Ru GB diffusion in fcc Ir (along the Σ3(111)[1-10] STGB) by RPBE (remark: the same calculation in r2SCAN missed its lab check) → energy of substitutional Ru above the most favourable Ru configuration there 0.00 eV, energy of the Ru–vacancy complex on Ir sites above the most stable Ru configuration there 1.28 eV
Ru diffusion along the coincidence interface of Mo(001) with TiN(001), 8:9 lattice match, 45° rotation, strains of -0.7% and -0.7% in TiN by RPBE (remark: the same calculation in r2SCAN missed its lab check; an idealized interface) → energy of substitutional Ru above the most favourable Ru configuration there 0.00 eV, energy of the Ru–vacancy complex on Mo sites above the most stable Ru configuration there 0.60 eV, energy penalty for Ru as an interstitial or interstitialcy relative to its most stable state there 2.09 eV